Relaxed structures from a DFT study of Co substituting for Al at the Σ5 (210)[001] symmetric tilt grain boundary in CsCl-type RuAl

They can include metastable forms and reference structures, such as a clean host or a free molecule. Learned potentials proposed many of the starting structures, and made any amorphous part.

A slab (Al101CoRu102, net moment 5.6 μB), relaxed in r2SCAN with the first 36 atoms held:
204
Lattice="8.9491 0 0 0 13.3405 0 0 0 34.93" pbc="T T F"
Al 1.495 3.651 14.6
Al 4.478 3.651 14.6
Al 7.461 3.651 14.6
Ru 0.003 8.196 14.879
Ru 2.986 8.196 14.879
Ru 5.969 8.196 14.879
Ru 0.003 1.522 14.97
Ru 2.986 1.522 14.97
Ru 5.969 1.522 14.97
Al 1.495 12.817 15.51
Al 4.478 12.817 15.51
Al 7.461 12.817 15.51
Ru 1.495 6.225 15.707
Ru 4.478 6.225 15.707
Ru 7.461 6.225 15.707
Ru 0.003 10.901 16.637
Ru 2.986 10.901 16.637
Ru 5.969 10.901 16.637
Al 1.495 8.833 16.731
Al 4.478 8.833 16.731
Al 7.461 8.833 16.731
Al 1.495 2.046 16.805
Al 4.478 2.046 16.805
Al 7.461 2.046 16.805
Ru 0.003 4.036 16.999
Ru 2.986 4.036 16.999
Ru 5.969 4.036 16.999
Al 1.495 5.83 18.106
Al 4.478 5.83 18.106
Al 7.461 5.83 18.106
Al 1.495 12.474 18.094
Al 4.478 12.474 18.094
Al 7.461 12.474 18.094
Ru 0.003 7.904 18.471
Ru 2.986 7.904 18.471
Ru 5.969 7.904 18.471
Al 1.495 0.699 6.54
Al 4.478 0.699 6.54
Al 7.461 0.699 6.54
Al 1.495 7.336 6.501
Al 4.478 7.336 6.501
Al 7.461 7.336 6.501
Ru 0.003 5.449 7.019
Ru 2.986 5.449 7.019
Ru 5.969 5.449 7.019
Ru 0.003 12.149 7.021
Ru 2.986 12.149 7.021
Ru 5.969 12.149 7.021
Al 1.495 3.527 7.737
Al 4.478 3.527 7.737
Al 7.461 3.527 7.737
Al 1.495 10.203 7.706
Al 4.478 10.203 7.706
Al 7.461 10.203 7.706
Ru 0.003 1.567 8.327
Ru 2.986 1.567 8.327
Ru 5.969 1.567 8.327
Ru 0.003 8.225 8.272
Ru 2.986 8.225 8.272
Ru 5.969 8.224 8.272
Al 1.495 6.177 9.001
Al 4.478 6.177 9.001
Al 7.461 6.177 9.001
Al 1.495 12.86 9.025
Al 4.478 12.86 9.025
Al 7.461 12.86 9.025
Ru 0.003 4.186 9.704
Ru 2.986 4.186 9.704
Ru 5.969 4.186 9.704
Ru 0.003 10.868 9.674
Ru 2.986 10.868 9.674
Ru 5.969 10.868 9.674
Al 1.495 8.878 10.322
Al 4.478 8.878 10.322
Al 7.461 8.878 10.322
Al 1.495 2.233 10.421
Al 4.478 2.233 10.421
Al 7.461 2.233 10.421
Ru 0.004 0.225 11
Ru 2.986 0.225 11
Ru 5.97 0.225 11
Ru 0.004 6.862 10.974
Ru 2.987 6.862 10.974
Ru 5.97 6.862 10.974
Al 1.495 4.878 11.65
Al 4.478 4.878 11.65
Al 7.461 4.878 11.65
Al 1.495 11.549 11.64
Al 4.478 11.549 11.64
Al 7.461 11.549 11.64
Ru 0.003 9.561 12.336
Ru 2.987 9.561 12.336
Ru 5.97 9.561 12.336
Ru 0.004 2.963 12.469
Ru 2.987 2.963 12.469
Ru 5.97 2.963 12.469
Al 1.495 7.555 12.891
Al 4.478 7.555 12.891
Al 7.461 7.555 12.891
Al 1.495 0.892 12.957
Al 4.478 0.892 12.957
Al 7.461 0.892 12.957
Ru 0.003 12.207 13.645
Ru 2.986 12.207 13.645
Ru 5.969 12.207 13.645
Ru 0.004 5.592 13.729
Ru 2.986 5.592 13.73
Ru 5.97 5.592 13.73
Al 1.495 10.282 14.361
Al 4.478 10.282 14.361
Al 7.461 10.282 14.361
Ru 0.003 1.187 18.534
Ru 2.986 1.187 18.534
Ru 5.969 1.187 18.533
Al 1.494 3.24 19.198
Al 4.478 3.24 19.198
Al 7.461 3.24 19.198
Al 1.495 9.862 19.254
Al 4.477 9.863 19.253
Al 7.461 9.862 19.255
Ru 0.004 5.19 19.945
Ru 2.986 5.19 19.945
Ru 5.97 5.19 19.944
Ru 0.004 11.813 19.916
Ru 2.986 11.813 19.916
Ru 5.97 11.813 19.915
Al 1.495 0.501 20.58
Al 4.479 0.501 20.578
Al 7.46 0.501 20.577
Al 1.495 7.21 20.562
Al 4.478 7.21 20.561
Al 7.462 7.21 20.562
Ru 0.003 2.5 21.189
Ru 2.986 2.501 21.188
Ru 5.969 2.503 21.189
Ru 0.005 9.171 21.233
Ru 2.987 9.171 21.233
Ru 5.968 9.167 21.227
Al 1.495 4.483 21.915
Al 4.477 4.484 21.914
Al 7.461 4.484 21.914
Al 1.496 11.144 21.939
Al 4.48 11.146 21.938
Al 7.46 11.144 21.938
Ru 0.003 6.512 22.572
Ru 2.988 6.512 22.571
Ru 5.968 6.515 22.576
Ru 0 13.139 22.566
Ru 2.989 13.14 22.566
Ru 5.97 13.147 22.568
Al 1.496 1.823 23.184
Al 4.473 1.826 23.183
Al 7.465 1.826 23.183
Al 1.5 8.48 23.232
Al 4.472 8.494 23.226
Al 7.464 8.496 23.214
Ru 0.005 3.818 23.887
Ru 2.985 3.82 23.889
Ru 5.967 3.818 23.886
Ru 5.97 10.452 23.929
Ru 0.023 10.442 23.957
Ru 2.97 10.447 23.957
Al 1.499 5.832 24.508
Al 4.47 5.829 24.506
Al 7.465 5.826 24.499
Al 1.495 12.474 24.561
Al 4.478 12.464 24.565
Al 7.461 12.465 24.567
Ru 0.006 1.119 25.178
Ru 2.987 1.117 25.18
Ru 5.966 1.123 25.169
Ru 2.985 7.807 25.385
Ru 5.979 7.792 25.359
Ru 8.948 7.81 25.37
Al 1.503 3.081 25.835
Al 4.463 3.073 25.834
Al 7.468 3.062 25.828
Co 1.495 9.863 25.947
Al 4.494 9.864 25.914
Al 7.446 9.879 25.912
Ru 5.973 5.097 26.462
Ru 8.947 5.127 26.478
Ru 2.985 5.16 26.504
Ru 0.018 11.881 26.642
Ru 2.977 11.873 26.642
Ru 5.966 11.92 26.661
Al 1.499 0.556 27.19
Al 4.47 0.572 27.188
Al 7.465 0.57 27.182
Ru 1.442 7.096 27.347
Ru 4.572 7.087 27.34
Ru 7.421 7.082 27.336
Ru 0.01 2.547 27.848
Ru 5.97 2.547 27.845
Ru 2.98 2.549 27.855
Ru 3.01 9.105 27.862
Ru 5.982 9.149 27.895
Ru 8.915 9.146 27.869
Al 1.489 4.475 28.385
Al 4.484 4.476 28.375
Al 7.46 4.473 28.37
Al 1.501 11.03 28.433
Al 4.475 11.06 28.428
Al 7.458 11.089 28.434

A slab (Al101CoRu102, net moment 6.1 μB), relaxed in r2SCAN with the first 36 atoms held:
204
Lattice="8.9491 0 0 0 13.3405 0 0 0 34.93" pbc="T T F"
Al 1.495 3.651 14.6
Al 4.478 3.651 14.6
Al 7.461 3.651 14.6
Ru 0.003 8.196 14.879
Ru 2.986 8.196 14.879
Ru 5.969 8.196 14.879
Ru 0.003 1.522 14.97
Ru 2.986 1.522 14.97
Ru 5.969 1.522 14.97
Al 1.495 12.817 15.51
Al 4.478 12.817 15.51
Al 7.461 12.817 15.51
Ru 1.495 6.225 15.707
Ru 4.478 6.225 15.707
Ru 7.461 6.225 15.707
Ru 0.003 10.901 16.637
Ru 2.986 10.901 16.637
Ru 5.969 10.901 16.637
Al 1.495 8.833 16.731
Al 4.478 8.833 16.731
Al 7.461 8.833 16.731
Al 1.495 2.046 16.805
Al 4.478 2.046 16.805
Al 7.461 2.046 16.805
Ru 0.003 4.036 16.999
Ru 2.986 4.036 16.999
Ru 5.969 4.036 16.999
Al 1.495 5.83 18.106
Al 4.478 5.83 18.106
Al 7.461 5.83 18.106
Al 1.495 12.474 18.094
Al 4.478 12.474 18.094
Al 7.461 12.474 18.094
Ru 0.003 7.904 18.471
Ru 2.986 7.904 18.471
Ru 5.969 7.904 18.471
Al 4.473 0.696 6.549
Al 7.465 0.697 6.55
Al 1.494 0.752 6.545
Al 1.495 7.347 6.509
Al 4.47 7.315 6.5
Al 7.468 7.316 6.5
Ru 5.97 5.436 7.013
Ru 5.969 12.149 7.018
Ru 0.021 12.168 7.032
Ru 2.968 12.169 7.031
Ru 0.04 5.43 7.061
Ru 2.949 5.43 7.062
Co 1.495 3.492 7.728
Al 4.473 3.51 7.703
Al 7.466 3.51 7.703
Al 1.495 10.201 7.711
Al 4.469 10.212 7.7
Al 7.469 10.211 7.7
Ru 5.969 1.563 8.328
Ru 2.991 8.224 8.27
Ru 5.969 8.229 8.254
Ru 8.948 8.224 8.27
Ru 0.006 1.571 8.354
Ru 2.983 1.571 8.354
Al 1.495 6.209 9.028
Al 4.493 6.185 9.011
Al 7.446 6.185 9.011
Al 4.488 12.846 9.031
Al 7.451 12.847 9.031
Al 1.495 12.857 9.036
Ru 0.018 4.179 9.657
Ru 2.971 4.179 9.657
Ru 5.969 4.181 9.689
Ru 0.003 10.864 9.676
Ru 2.987 10.864 9.676
Ru 5.97 10.858 9.675
Al 1.495 8.874 10.324
Al 4.476 8.874 10.32
Al 7.462 8.874 10.32
Al 1.495 2.23 10.448
Al 4.486 2.237 10.43
Al 7.453 2.237 10.43
Ru 0.001 0.225 11
Ru 2.989 0.225 11
Ru 5.97 0.224 11.003
Ru 2.992 6.851 10.981
Ru 5.97 6.864 10.98
Ru 8.947 6.851 10.98
Al 1.495 4.87 11.642
Al 4.487 4.873 11.646
Al 7.452 4.873 11.646
Al 1.495 11.546 11.641
Al 4.48 11.546 11.641
Al 7.46 11.546 11.641
Ru 0.004 9.557 12.336
Ru 2.987 9.557 12.336
Ru 5.969 9.559 12.335
Ru 0 2.967 12.464
Ru 2.99 2.967 12.464
Ru 5.97 2.961 12.473
Al 1.495 7.554 12.892
Al 4.479 7.557 12.896
Al 7.46 7.557 12.896
Al 1.495 0.893 12.961
Al 4.477 0.891 12.96
Al 7.462 0.891 12.96
Ru 0.004 12.205 13.643
Ru 2.986 12.205 13.643
Ru 5.969 12.205 13.645
Ru 0.003 5.59 13.727
Ru 2.987 5.591 13.727
Ru 5.97 5.592 13.729
Al 1.495 10.281 14.361
Al 4.478 10.281 14.36
Al 7.46 10.281 14.36
Ru 0.003 1.187 18.533
Ru 2.986 1.187 18.533
Ru 5.969 1.187 18.533
Al 1.495 3.24 19.197
Al 4.478 3.24 19.197
Al 7.461 3.24 19.197
Al 1.495 9.863 19.255
Al 4.479 9.864 19.253
Al 7.46 9.864 19.253
Ru 0.004 5.191 19.944
Ru 2.987 5.191 19.944
Ru 5.97 5.19 19.943
Ru 0.004 11.814 19.919
Ru 2.987 11.814 19.919
Ru 5.97 11.814 19.918
Al 1.495 0.504 20.577
Al 4.478 0.504 20.577
Al 7.461 0.504 20.577
Al 1.495 7.21 20.563
Al 4.478 7.21 20.562
Al 7.461 7.21 20.562
Ru 0.004 2.506 21.188
Ru 2.986 2.506 21.188
Ru 5.97 2.506 21.188
Ru 0.002 9.169 21.229
Ru 2.989 9.169 21.229
Ru 5.97 9.169 21.23
Al 1.495 4.488 21.914
Al 4.479 4.488 21.914
Al 7.46 4.488 21.914
Al 1.495 11.144 21.946
Al 4.479 11.145 21.946
Al 7.461 11.145 21.946
Ru 0.002 6.517 22.575
Ru 2.988 6.517 22.575
Ru 5.97 6.516 22.574
Ru 0.004 13.148 22.566
Ru 2.986 13.147 22.566
Ru 5.97 13.147 22.566
Al 1.495 1.827 23.182
Al 4.48 1.827 23.181
Al 7.459 1.827 23.181
Al 1.495 8.498 23.219
Al 4.483 8.495 23.232
Al 7.457 8.495 23.232
Ru 0.001 3.82 23.885
Ru 2.988 3.82 23.885
Ru 5.97 3.822 23.887
Ru 0.004 10.453 23.942
Ru 2.987 10.453 23.942
Ru 5.97 10.454 23.944
Al 1.495 5.827 24.502
Al 4.482 5.831 24.51
Al 7.457 5.832 24.51
Al 1.496 12.466 24.57
Al 4.479 12.464 24.569
Al 7.461 12.464 24.569
Ru 0.001 1.121 25.17
Ru 2.991 1.121 25.17
Ru 5.97 1.119 25.172
Ru 0.015 7.797 25.362
Ru 2.977 7.797 25.362
Ru 5.97 7.791 25.382
Al 1.496 3.061 25.828
Al 4.489 3.072 25.835
Al 7.452 3.072 25.835
Al 1.496 9.878 25.922
Al 4.478 9.862 25.924
Al 7.463 9.862 25.925
Ru 0.009 5.103 26.472
Ru 2.982 5.103 26.472
Ru 5.97 5.137 26.498
Ru 0.001 11.911 26.662
Ru 2.992 11.911 26.662
Ru 5.971 11.904 26.664
Al 1.496 0.568 27.178
Al 4.482 0.57 27.184
Al 7.459 0.57 27.184
Ru 1.496 7.079 27.325
Ru 4.418 7.085 27.335
Ru 7.522 7.085 27.334
Ru 0.005 2.545 27.848
Ru 2.987 2.545 27.848
Ru 5.971 2.547 27.859
Ru 0.022 9.134 27.89
Ru 2.971 9.134 27.89
Ru 5.97 9.09 27.878
Al 1.496 4.475 28.375
Al 4.473 4.478 28.381
Al 7.468 4.477 28.381
Al 4.486 11.038 28.426
Al 7.456 11.037 28.426
Al 1.496 11.073 28.432

A slab (Al101CoRu102, net moment 6.8 μB), relaxed in r2SCAN with the first 36 atoms held:
204
Lattice="8.9491 0 0 0 13.3405 0 0 0 34.93" pbc="T T F"
Al 1.495 3.651 14.6
Al 4.478 3.651 14.6
Al 7.461 3.651 14.6
Ru 0.003 8.196 14.879
Ru 2.986 8.196 14.879
Ru 5.969 8.196 14.879
Ru 0.003 1.522 14.97
Ru 2.986 1.522 14.97
Ru 5.969 1.522 14.97
Al 1.495 12.817 15.51
Al 4.478 12.817 15.51
Al 7.461 12.817 15.51
Ru 1.495 6.225 15.707
Ru 4.478 6.225 15.707
Ru 7.461 6.225 15.707
Ru 0.003 10.901 16.637
Ru 2.986 10.901 16.637
Ru 5.969 10.901 16.637
Al 1.495 8.833 16.731
Al 4.478 8.833 16.731
Al 7.461 8.833 16.731
Al 1.495 2.046 16.805
Al 4.478 2.046 16.805
Al 7.461 2.046 16.805
Ru 0.003 4.036 16.999
Ru 2.986 4.036 16.999
Ru 5.969 4.036 16.999
Al 1.495 5.83 18.106
Al 4.478 5.83 18.106
Al 7.461 5.83 18.106
Al 1.495 12.474 18.094
Al 4.478 12.474 18.094
Al 7.461 12.474 18.094
Ru 0.003 7.904 18.471
Ru 2.986 7.904 18.471
Ru 5.969 7.904 18.471
Al 4.46 0.735 6.515
Al 7.477 0.734 6.515
Co 1.496 0.77 6.492
Al 1.495 7.34 6.497
Al 4.482 7.33 6.499
Al 7.457 7.33 6.499
Ru 0.006 5.449 7.014
Ru 2.983 5.449 7.014
Ru 5.969 5.438 7.02
Ru 5.968 12.18 7.003
Ru 0.034 12.202 7.067
Ru 2.955 12.201 7.067
Al 1.495 3.517 7.712
Al 4.466 3.522 7.736
Al 7.473 3.522 7.736
Al 1.495 10.193 7.708
Al 4.486 10.205 7.687
Al 7.453 10.206 7.686
Ru 0.012 1.545 8.332
Ru 2.977 1.546 8.333
Ru 5.969 1.578 8.323
Ru 0.001 8.221 8.269
Ru 2.988 8.221 8.269
Ru 5.97 8.22 8.269
Al 1.495 6.172 8.998
Al 4.475 6.172 9
Al 7.464 6.172 9
Al 4.508 12.867 9.04
Al 7.43 12.867 9.039
Al 1.495 12.878 9.07
Ru 0.007 4.171 9.697
Ru 2.983 4.171 9.697
Ru 5.969 4.187 9.697
Ru 0 10.876 9.655
Ru 2.989 10.876 9.655
Ru 5.969 10.861 9.666
Al 1.495 8.88 10.315
Al 4.476 8.877 10.318
Al 7.463 8.877 10.318
Al 1.494 2.23 10.437
Al 4.488 2.237 10.433
Al 7.451 2.237 10.433
Ru 2.994 0.229 11.006
Ru 5.97 0.226 11.013
Ru 8.945 0.229 11.006
Ru 0.005 6.858 10.97
Ru 2.986 6.858 10.971
Ru 5.97 6.862 10.971
Al 1.495 4.875 11.646
Al 4.479 4.877 11.645
Al 7.461 4.877 11.645
Al 1.495 11.546 11.639
Al 4.478 11.544 11.638
Al 7.461 11.544 11.638
Ru 0.005 9.559 12.331
Ru 2.985 9.559 12.331
Ru 5.97 9.559 12.334
Ru 0.003 2.964 12.471
Ru 2.987 2.965 12.47
Ru 5.97 2.966 12.473
Al 1.495 7.554 12.888
Al 4.477 7.556 12.889
Al 7.461 7.556 12.889
Al 1.495 0.892 12.96
Al 4.478 0.894 12.965
Al 7.461 0.893 12.966
Ru 0.003 12.205 13.643
Ru 2.987 12.205 13.643
Ru 5.969 12.206 13.645
Ru 0.003 5.593 13.728
Ru 2.987 5.593 13.728
Ru 5.969 5.593 13.729
Al 1.495 10.282 14.358
Al 4.478 10.282 14.358
Al 7.46 10.282 14.358
Ru 0.003 1.187 18.533
Ru 2.986 1.187 18.533
Ru 5.969 1.187 18.533
Al 1.495 3.24 19.197
Al 4.478 3.24 19.198
Al 7.461 3.24 19.197
Al 1.495 9.863 19.255
Al 4.479 9.864 19.253
Al 7.461 9.864 19.253
Ru 0.004 5.19 19.944
Ru 2.987 5.19 19.944
Ru 5.97 5.19 19.943
Ru 0.004 11.814 19.919
Ru 2.986 11.814 19.918
Ru 5.97 11.814 19.918
Al 1.495 0.504 20.577
Al 4.478 0.503 20.577
Al 7.461 0.504 20.577
Al 1.495 7.21 20.563
Al 4.479 7.21 20.562
Al 7.461 7.21 20.562
Ru 0.003 2.506 21.189
Ru 2.986 2.505 21.188
Ru 5.97 2.506 21.188
Ru 0.002 9.168 21.229
Ru 2.989 9.169 21.229
Ru 5.97 9.168 21.23
Al 1.495 4.488 21.914
Al 4.479 4.487 21.914
Al 7.46 4.487 21.914
Al 1.495 11.144 21.946
Al 4.479 11.144 21.946
Al 7.461 11.144 21.946
Ru 0.002 6.516 22.576
Ru 2.988 6.517 22.575
Ru 5.97 6.516 22.573
Ru 0.004 13.147 22.566
Ru 2.986 13.147 22.566
Ru 5.97 13.147 22.566
Al 1.495 1.827 23.182
Al 4.48 1.826 23.181
Al 7.459 1.827 23.181
Al 1.496 8.498 23.22
Al 4.483 8.495 23.232
Al 7.457 8.495 23.232
Ru 0.001 3.82 23.885
Ru 2.989 3.82 23.885
Ru 5.969 3.822 23.887
Ru 0.004 10.452 23.941
Ru 2.987 10.452 23.942
Ru 5.97 10.454 23.944
Al 1.496 5.826 24.502
Al 4.482 5.831 24.51
Al 7.457 5.831 24.51
Al 1.495 12.466 24.57
Al 4.479 12.463 24.568
Al 7.461 12.463 24.568
Ru 0.001 1.121 25.169
Ru 2.991 1.12 25.17
Ru 5.97 1.118 25.172
Ru 0.014 7.797 25.362
Ru 2.977 7.796 25.363
Ru 5.97 7.791 25.381
Al 1.497 3.061 25.828
Al 4.488 3.072 25.835
Al 7.451 3.071 25.834
Al 1.496 9.877 25.921
Al 4.478 9.861 25.924
Al 7.463 9.862 25.924
Ru 0.009 5.102 26.471
Ru 2.983 5.104 26.473
Ru 5.97 5.136 26.498
Ru 0.001 11.91 26.661
Ru 2.992 11.91 26.662
Ru 5.971 11.903 26.663
Al 1.496 0.567 27.178
Al 4.482 0.569 27.185
Al 7.458 0.569 27.184
Ru 1.492 7.078 27.325
Ru 4.422 7.085 27.335
Ru 7.523 7.084 27.333
Ru 0.005 2.545 27.847
Ru 2.987 2.545 27.849
Ru 5.97 2.547 27.859
Ru 0.021 9.134 27.89
Ru 2.971 9.132 27.89
Ru 5.972 9.09 27.878
Al 1.496 4.474 28.375
Al 4.473 4.477 28.382
Al 7.468 4.476 28.38
Al 4.485 11.037 28.426
Al 7.456 11.038 28.426
Al 1.496 11.072 28.432

A slab (Al101CoRu102, net moment 6.1 μB), relaxed in r2SCAN with the first 36 atoms held:
204
Lattice="8.9491 0 0 0 13.3405 0 0 0 34.93" pbc="T T F"
Al 1.495 3.651 14.6
Al 4.478 3.651 14.6
Al 7.461 3.651 14.6
Ru 0.003 8.196 14.879
Ru 2.986 8.196 14.879
Ru 5.969 8.196 14.879
Ru 0.003 1.522 14.97
Ru 2.986 1.522 14.97
Ru 5.969 1.522 14.97
Al 1.495 12.817 15.51
Al 4.478 12.817 15.51
Al 7.461 12.817 15.51
Ru 1.495 6.225 15.707
Ru 4.478 6.225 15.707
Ru 7.461 6.225 15.707
Ru 0.003 10.901 16.637
Ru 2.986 10.901 16.637
Ru 5.969 10.901 16.637
Al 1.495 8.833 16.731
Al 4.478 8.833 16.731
Al 7.461 8.833 16.731
Al 1.495 2.046 16.805
Al 4.478 2.046 16.805
Al 7.461 2.046 16.805
Ru 0.003 4.036 16.999
Ru 2.986 4.036 16.999
Ru 5.969 4.036 16.999
Al 1.495 5.83 18.106
Al 4.478 5.83 18.106
Al 7.461 5.83 18.106
Al 1.495 12.474 18.094
Al 4.478 12.474 18.094
Al 7.461 12.474 18.094
Ru 0.003 7.904 18.471
Ru 2.986 7.904 18.471
Ru 5.969 7.904 18.471
Al 1.495 0.699 6.539
Al 4.478 0.699 6.54
Al 7.461 0.699 6.54
Al 1.495 7.336 6.501
Al 4.478 7.336 6.501
Al 7.461 7.336 6.501
Ru 0.003 5.449 7.019
Ru 2.986 5.449 7.019
Ru 5.969 5.449 7.019
Ru 0.003 12.149 7.021
Ru 2.986 12.149 7.021
Ru 5.969 12.149 7.021
Al 1.495 3.527 7.737
Al 4.478 3.527 7.737
Al 7.461 3.527 7.737
Al 1.495 10.203 7.707
Al 4.478 10.203 7.707
Al 7.461 10.203 7.707
Ru 0.003 1.567 8.327
Ru 2.986 1.567 8.327
Ru 5.969 1.567 8.327
Ru 0.003 8.224 8.272
Ru 2.986 8.224 8.272
Ru 5.969 8.224 8.272
Al 1.495 6.177 9.002
Al 4.478 6.177 9.002
Al 7.461 6.177 9.002
Al 1.495 12.86 9.025
Al 4.478 12.86 9.025
Al 7.461 12.86 9.025
Ru 0.003 4.186 9.704
Ru 2.986 4.186 9.704
Ru 5.969 4.186 9.704
Ru 0.003 10.868 9.675
Ru 2.986 10.868 9.675
Ru 5.969 10.868 9.675
Al 1.495 8.877 10.322
Al 4.478 8.877 10.322
Al 7.461 8.877 10.322
Al 1.495 2.233 10.421
Al 4.478 2.232 10.421
Al 7.461 2.232 10.421
Ru 0.004 0.225 11
Ru 2.986 0.225 11
Ru 5.97 0.225 11
Ru 0.004 6.862 10.974
Ru 2.987 6.862 10.974
Ru 5.97 6.862 10.974
Al 1.495 4.877 11.65
Al 4.478 4.877 11.65
Al 7.461 4.877 11.65
Al 1.495 11.549 11.641
Al 4.478 11.549 11.641
Al 7.461 11.549 11.641
Ru 0.004 9.561 12.336
Ru 2.986 9.561 12.336
Ru 5.97 9.561 12.336
Ru 0.004 2.963 12.469
Ru 2.987 2.963 12.469
Ru 5.97 2.963 12.469
Al 1.495 7.555 12.891
Al 4.478 7.555 12.891
Al 7.461 7.555 12.891
Al 1.495 0.892 12.957
Al 4.478 0.892 12.957
Al 7.461 0.892 12.957
Ru 0.003 12.207 13.645
Ru 2.986 12.207 13.645
Ru 5.969 12.207 13.645
Ru 0.004 5.592 13.73
Ru 2.986 5.592 13.73
Ru 5.97 5.592 13.73
Al 1.495 10.282 14.361
Al 4.478 10.282 14.361
Al 7.461 10.282 14.361
Ru 0.004 1.186 18.533
Ru 2.986 1.186 18.533
Ru 5.969 1.187 18.533
Al 1.495 3.238 19.2
Al 4.476 3.238 19.198
Al 7.463 3.238 19.198
Al 1.495 9.862 19.26
Al 4.477 9.863 19.255
Al 7.462 9.863 19.255
Ru 0.004 5.19 19.942
Ru 2.986 5.19 19.942
Ru 5.97 5.189 19.941
Ru 0.004 11.815 19.919
Ru 2.986 11.815 19.919
Ru 5.97 11.812 19.916
Al 1.495 0.502 20.581
Al 4.477 0.503 20.576
Al 7.462 0.502 20.577
Al 1.495 7.209 20.564
Al 4.478 7.208 20.563
Al 7.461 7.208 20.564
Ru 0.004 2.502 21.193
Ru 2.986 2.502 21.193
Ru 5.969 2.504 21.187
Ru 0 9.167 21.232
Ru 2.99 9.167 21.232
Ru 5.97 9.166 21.231
Al 1.495 4.485 21.914
Al 4.48 4.487 21.909
Al 7.459 4.487 21.909
Al 1.495 11.144 21.944
Al 4.477 11.144 21.943
Al 7.463 11.144 21.942
Ru 0.002 6.512 22.576
Ru 2.988 6.512 22.576
Ru 5.969 6.513 22.574
Ru 5.969 13.143 22.56
Ru 0.001 13.152 22.573
Ru 2.989 13.152 22.573
Al 1.495 1.819 23.19
Al 4.489 1.82 23.184
Al 7.45 1.819 23.184
Al 1.495 8.495 23.219
Al 4.485 8.491 23.235
Al 7.454 8.49 23.235
Ru 2.995 3.808 23.879
Ru 5.969 3.821 23.882
Ru 8.943 3.808 23.879
Ru 0 10.45 23.942
Ru 2.99 10.45 23.942
Ru 5.97 10.454 23.94
Al 1.495 5.818 24.499
Al 4.482 5.827 24.511
Al 7.456 5.827 24.511
Al 1.495 12.457 24.548
Al 4.485 12.468 24.559
Al 7.454 12.468 24.558
Ru 0.015 1.112 25.219
Ru 2.975 1.112 25.219
Ru 5.97 1.114 25.19
Ru 0.016 7.79 25.363
Ru 2.975 7.79 25.363
Ru 5.97 7.782 25.387
Al 1.495 3.083 25.798
Al 4.503 3.08 25.826
Al 7.436 3.08 25.826
Al 4.486 9.849 25.918
Al 7.454 9.849 25.918
Al 1.496 9.873 25.912
Ru 0.006 5.101 26.474
Ru 2.984 5.101 26.474
Ru 5.97 5.142 26.51
Ru 0.004 11.915 26.637
Ru 2.987 11.916 26.638
Ru 5.971 11.899 26.661
Co 1.495 0.553 27.195
Al 4.479 0.556 27.218
Al 7.461 0.556 27.219
Ru 1.495 7.083 27.331
Ru 4.402 7.088 27.343
Ru 7.537 7.089 27.343
Ru 0.032 2.531 27.816
Ru 2.959 2.531 27.815
Ru 5.97 2.537 27.871
Ru 5.97 9.088 27.878
Ru 0.031 9.151 27.878
Ru 2.962 9.151 27.878
Al 1.495 4.487 28.369
Al 4.468 4.469 28.381
Al 7.472 4.469 28.381
Al 4.48 11.038 28.415
Al 7.461 11.037 28.415
Al 1.495 11.115 28.426
